DFT results

diamond (C), Zr on a lattice site, lowest-energy configuration for each charge state by HSE06 hybrid DFT → transition level above the valence band top at a hydrostatic volume change of -1.5% (0/-1) 4.883 eV, transition level above the valence band top at a hydrostatic volume change of +1.5% (0/-1) 4.829 eV, transition level above the valence band top at -2% biaxial strain in the (001) plane in the most favourable orientation (0/-1) 4.578 eV, transition level above the valence band top at +2% biaxial strain in the (001) plane in the most favourable orientation (0/-1) 4.396 eV, transition level above the valence band top at -1% strain under uniaxial stress along [110] in the most favourable orientation (0/-1) 4.873 eV, transition level above the valence band top at +1% strain under uniaxial stress along [110] in the most favourable orientation (0/-1) 4.859 eV
wurtzite AlN (P63mc), Be on Al's site next to C on N's site, in its lowest form at each charge by HSE06 hybrid DFT (remark: a doubtful electronic state; not checked against measurements) → transition level above the valence band top at a hydrostatic volume change of -1.5% (0/-1) 1.743 eV, transition level above the valence band top at a hydrostatic volume change of +1.5% (0/-1) 1.761 eV, transition level above the valence band top at -2% biaxial strain in the (001) plane (0/-1) 1.922 eV, transition level above the valence band top at +2% biaxial strain in the (001) plane (0/-1) 1.574 eV, transition level above the valence band top at -1% strain under uniaxial stress along [100] in the most favourable orientation (0/-1) 1.797 eV, transition level above the valence band top at +1% strain under uniaxial stress along [100] in the most favourable orientation (0/-1) 1.727 eV
Si-I, defect pair of Au on a lattice site and Se on a lattice site, lowest-energy configuration for each charge state by HSE06 hybrid DFT → transition level above the valence band top at a hydrostatic volume change of -1.5% (0/-1) 0.977 eV, transition level above the valence band top at a hydrostatic volume change of +1.5% (0/-1) 0.985 eV, transition level above the valence band top at -1% strain under uniaxial stress along [110] in the most favourable orientation (0/-1) 0.958 eV, transition level above the valence band top at +1% strain under uniaxial stress along [110] in the most favourable orientation (0/-1) 0.981 eV
monoclinic HfO$_{2}$ (#14), defect pair of a Sn substitutional on Hf and a W substitutional on Hf, lowest-energy configuration for each charge state by HSE06 hybrid DFT (remark: the supercell may bias an open shell's anisotropy; its two charges lie on unlike sites or axes; not checked against measurements) → transition level above the valence band top at a hydrostatic volume change of -1.5% (+2/+1) 2.932 eV, transition level above the valence band top at a hydrostatic volume change of +1.5% (+2/+1) 2.959 eV, transition level above the valence band top at -2% biaxial strain in the (001) plane (+2/+1) 3.066 eV, transition level above the valence band top at +2% biaxial strain in the (001) plane (+2/+1) 2.901 eV, transition level above the valence band top at -1% strain under uniaxial stress along [100] (+2/+1) 2.980 eV, transition level above the valence band top at +1% strain under uniaxial stress along [100] (+2/+1) 2.890 eV